Calculated properties

PET-OMAD-S (machine-learned potential) predicts that CaAgRhH6 (space group F-43m, no. 216) has a shear modulus (Hill average) of 28.56 GPa, a Young's modulus (Hill average) of 74.63 GPa, an elastic constant C11 of 96.31 GPa, an elastic constant C12 of 48.13 GPa, an elastic constant C44 of 32.01 GPa and a Poisson's ratio (Hill average) of 0.306.
r2SCAN predicts that YIn2GaN4 (space group P-42m) has a hole mass (harmonic mean over directions) of 1.172 m_e.
PBEsol gives Ti3Ta6Mo2W (space group Immm, no. 71) a density of states within about 0.4 eV of the Fermi level of 1.160 states/eV per atom, a shear modulus (Hill average) of 73.37 GPa, a Young's modulus (Hill average) of 195.4 GPa, a highest zone-centre vibration of the computed cell of 237.2 cm⁻¹, an energy of mixing from TiTa2Mo and TiTa2W in the Immm structure of 0.390 meV/atom and a Poisson's ratio (Hill average) of 0.332.
r2SCAN+D3(BJ)-ATM gives AgGaSO5 (space group C2/c, no. 15) a hole mass (harmonic mean over directions) of 3.534 m_e.
MS-B86bl gives NbVFe2Sb2 (space group P-4m2, no. 115) a theoretical band gap of 0.52 eV.
r2SCAN gives Pt4CuAl3 (space group P4/mmm, no. 123) (constrained to the Ni4CuAl3 lattice) a density of states within about 0.2 eV of the Fermi level of 0.312 states/eV per atom.
r2SCAN gives RuRhInSn (space group F-43m) a volume of 16.5 Å³ per atom.
r2SCAN+D3(BJ) gives MgNbVO2F8 (space group Cm) a lowest optical phonon at the zone centre (negative if imaginary) of 42.51 cm⁻¹.
HSEsol gives Pd4Au (space group Immm, no. 71) a theoretical band gap of 0.00 eV.
PET-OMat-S (machine-learned potential) gives Ca3S2Te (space group P-3m1, no. 164) (-2.25% (0001) biaxial strain, out-of-plane dimension fixed) an energy relative to the unstrained cell of 10.05 meV/atom and a mean in-plane stress, positive in tension of -2.854 GPa.
HSE06 gives Rb2TiCl4Br2 (space group I4/mmm) a formation energy of -1.88 eV per atom.
MS-B86bl predicts that Ga5AlN6 (space group Cmmm) (-2% biaxial strain in the (001) plane) has an energy relative to the unstrained cell of 9.718 meV/atom and a mean in-plane stress, positive in tension of -8.048 GPa.
HSE06 predicts that Ag2CdGeS4 (space group I-4, no. 82) (under biaxial strain of +2.25% in the (001) plane) has a theoretical smallest direct gap of 1.952 eV, an energy relative to the unstrained cell of 3.516 meV/atom and a mean in-plane stress, positive in tension of 1.055 GPa. As measured, unstrained Ag2CdGeS4 (orthorhombic, Pna2_1, Pna21) has a band gap of 2.32 eV.
optB88-vdW gives SrPt4Ag (space group F-43m) a formation energy of -0.53 eV per atom.
PBEsol predicts that Ni4Ga3Ge (space group P4/mmm, no. 123) has a volume of 12.0 Å³ per atom.
rev-vdW-DF2 gives Ga2MoWO8F2 (space group P-4m2, no. 115) (under uniaxial strain of -0.8% in the [100] direction) a theoretical smallest direct gap of 3.402 eV.
PET-MAD-S 1.6+D3(BJ) (machine-learned potential) gives In4GeSb2Se (space group I-42m) a bulk modulus of 47 GPa.
PET-OMat-S (machine-learned potential) predicts that zinc blende BeS (space group F-43m, no. 216) (under uniaxial strain of +2% in the [001] direction) has a lowest optical phonon at the zone centre (negative if imaginary) of 548.3 cm⁻¹.
MACE-MPA-0 (machine-learned potential) gives MnCo2Sn4 (space group R-3m) a lowest optical phonon at the zone centre (negative if imaginary) of 59.14 cm⁻¹.
r2SCAN+D3(BJ)-ATM predicts that Ba2ScTaO6 (space group P4/mmm, no. 123) has a volume of 13.9 Å³ per atom.
SevenNet-l3i5 (machine-learned potential) gives LaGaOS2 (space group Pca2_1, no. 29) a formation energy of -1.95 eV per atom.
r2SCAN gives MgZrPbO5 (space group P-1, no. 2) (remark: without LO-TO splitting) a highest zone-center phonon of 709 cm⁻¹.
HSEsol gives FeNi2Ge (space group Fm-3m, no. 225) (remark: without LO-TO splitting) a highest zone-center phonon of 242 cm⁻¹.
LDA predicts that Mg6S2Te3Se (space group Cm, no. 8) has a hole mass (harmonic mean over directions) of 0.423 m_e.